Task: estimate the DFT-r2SCAN result for CdP4 in P21/c.
Answer: vibrational free energy (50 K) 46 meV/atom, vibrational free energy (100 K) 43 meV/atom, vibrational free energy (200 K) 27 meV/atom, vibrational free energy (298 K) 3 meV/atom, vibrational free energy (600 K) -112 meV/atom and vibrational free energy (1000 K) -323 meV/atom

Task: estimate the r2SCAN+rVV10 result for stibnite Sb2S3 in Pnma (at 300 K).
Answer: median free path (heat carriers) 13 nm, median speed (heat carriers) 1.9 km/s and median lifetime (heat carriers) 7.0 ps